Formula & Space group & System & Method & Mean atomic volume [Å³/atom] \\
\hline
InAl2Bi3 & P3m1 & - & LDA & 25 \\
Si5C4Ge & Imm2 & -2% uniaxial strain along [010] & PET-OMat-S (machine-learned potential) & 12 \\
NiCu5 & P4/mmm & - & MEAM (force field) & 12 \\
KNaCl$_2$ & P$\bar{3}$m1 & - & rev-vdW-DF2 & 26 \\